Computed values

1. ZnTiO3 in P-1, neutral O vacancy (4-fold site), 30-atom cell, from the pure elements: r2SCAN defect formation enthalpy ΔH$_f$ 4.95 eV
2. Al2AsSb in Pm, neutral Al interstitial, 24-atom cell, from the pure elements: PBEsol defect formation enthalpy ΔH$_f$ 2.15 eV
3. Ga$_6$AlAs$_6$Sb in R3m, No. 160, neutral interstitial Sb, 42-atom cell, from the pure elements: r2SCAN (remark: doubtful: it includes the strain energy of another functional's geometry) defect formation enthalpy ΔH$_f$ 4.51 eV
4. intermetallic Ca$_3$Pd$_2$ in P4/mbm, No. 127, neutral Ca vacancy (4-fold site), 30-atom cell, Pd-rich: r2SCAN defect formation enthalpy ΔH$_f$ 0.46 eV
5. intermetallic SrAg$_2$GaSn in Imm2, No. 44, neutral Sr vacancy, 25-atom cell, from the pure elements: PBEsol defect formation enthalpy ΔH$_f$ 3.15 eV
6. Sc$_3$N$_2$ (scandium nitride) in P-3m1, No. 164, neutral Sc vacancy (3-fold site), 35-atom cell, Sc-rich: HSE06 (remark: doubtful: it includes the strain energy of another functional's geometry) defect formation enthalpy ΔH$_f$ 2.94 eV
7. intermetallic MgZrPd in P31m, No. 157, neutral Mg antisite on the Pd site (6-fold site), 27-atom cell, from the pure elements: r2SCAN defect formation enthalpy ΔH$_f$ 2.45 eV
8. intermetallic Mg$_9$LaY$_2$ in C2/m, No. 12, neutral Mg vacancy (site 2 of 3), 36-atom cell, from the pure elements: r2SCAN defect formation enthalpy ΔH$_f$ 0.99 eV